[optB88-vdW] monoclinic C10H10Cl4N2Pt (space group #12): calculated smallest direct gap = 0.708 eV
[hybrid DFT (HSE06)] tetragonal K2MgCl2I2 (space group #139), under 0.5 GPa pressure: calculated smallest direct gap = 4.774 eV, median energy of the optical transitions = 9.279 eV